- ordered Mg0.75Cd0.25S in P-43m: DFT (PBEsol) elastic Debye temperature θD 297.7 K
- Cs2AuH5 in I4mm: DFT (PBEsol) elastic Debye temperature θD 127.5 K
- Ta2CoSi2 in Immm: HSE06 hybrid DFT elastic Debye temperature θD 499.6 K
- NbW2 in P21/m: DFT (PBEsol) elastic Debye temperature θD 360.2 K
- Cd2Si2SbPAs2 in C2: HSE06 hybrid DFT elastic Debye temperature θD 302.2 K
- CuGa3Ge in P3121: PET-OMat-S (machine-learned potential) elastic Debye temperature θD 219.7 K
- Hf2TaNbGe2 in Immm: DFT (PBEsol) elastic Debye temperature θD 302.0 K
- Ta4ReMo2Ir in Pmmm: r2SCAN meta-GGA elastic Debye temperature θD 363.0 K